First-principles data

With r2SCAN ΔSCF on r2SCAN+rVV10 geometries, we obtain for a surface Pt atom (bonded to 9 Pt, and to Mo of the adsorbate; level with the adsorbate-free surface's top heavy atom) beside the adsorbed product of the step MoO2Cl2 → MoO2Cl* + Cl* on pristine Pt(111) (adsorbate coverage of 0.94 per nm²) (remark: its lab check passed, but had no case like this; the program warned about the relaxation's electronic state; the product may have lower forms) a BE(Pt 4f7/2) relative to the Fermi edge with single-line experimental calibration of 70.72 eV, a Pt 4f7/2 relative binding energy (substrate line set to zero) of -0.34 eV, a Pt 4f7/2 initial-state shift vs. the substrate line of -0.50 eV and a final-state term of ΔEB(Pt 4f7/2) relative to the substrate peak of 0.16 eV.